Calculations on ZnNd2Si3 (P6/mmm) with DFT-r2SCAN yield a compression modulus of 93 GPa.

With DFT-r2SCAN, we obtain for Zr4ScTe8 (C2/m) a compression modulus of 43 GPa.

With r²SCAN+rVV10, we obtain for CaAs (P-62m) a κL along the highest-κ direction at room temperature (r2SCAN, BTE) of 5.70 W/mK.

Calculations on Al4SnO7 (Pmn21) with DFT-r2SCAN yield a ΔHf of -2.88 eV per atom.

With DFT-r2SCAN, we obtain for La2Sr2O5 (Cmcm) a density of 5.62 g/cm3, a decomposition energy ΔEd (compound minus competing phases) of 57 meV atom⁻¹ and a cohesive energy Ec of 6.16 eV per atom.

Calculations on wurtzite-stannite ZnCu2SiS4 with HSEsol yield a computed Eg^dir of 2.67 eV, a density of 4.09 g/cm3 and a decomposition energy ΔEd (compound minus competing phases) of -23 meV atom⁻¹. Measurements on it find a smallest direct gap of 3.32 eV (wurtz-stannite, 300 K) and a density of 3.97 g/cm³ (orthorhombic wurtz-stannite, calculated from X-ray cell).

With r²SCAN+rVV10, we obtain for the (100) face of KBrF4 (I4/mcm) a specific surface energy of 0.24 J/m2.

Calculations on perovskite AlTi3C with DFT-r2SCAN yield a current spin polarization P (majority minus minority) of 0.00 %, a smallest principal plasma frequency of 3.14 eV, an intraband plasma frequency maximised over crystal directions of 3.14 eV, an electron mean free path–resistivity product λρ_0 of 16.3 10⁻¹⁶ Ω m², a ρ0λ along the optimal transport axis of 16.3 10⁻¹⁶ Ω m² and a product of bulk resistivity and mean free path along the least favourable axis of 16.3 10⁻¹⁶ Ω m².

Calculations on Nb3Sr2Li2O10 (I4/mmm) with r²SCAN+rVV10 yield a compression modulus of 129 GPa.

With linear response in PBEsol, with spin-orbit coupling, we obtain for Ca3Pt7B2 (R-3m) a λ with SOC of 0.14.

With the Bethe-Salpeter equation for an X-ray absorption spectrum (on r²SCAN's bands), we obtain for beta-RuP4 (P-1) (remark: at one of P's 6 sites) a X-ray absorption cross section at the first maximum of the phosphorus K edge from the Bethe–Salpeter equation of 0.40 Mb.

With DFT-r2SCAN, we obtain for Al8CoSc2 (P4/mmm) a shear modulus μ of 79 GPa and an E of 189 GPa.